r²SCAN ΔSCF on r²SCAN+rVV10 geometries run on bare GaSb (110) substrate, surface Ga atom (bonded to 3 Sb; 0.8 Å below the surface's top heavy atom; one of 6 alike) (remark: the substrate's Ga line converged slowly) finished: initial-state part of the Ga 2p3/2 shift (relative to the substrate's own line) = 0.15 eV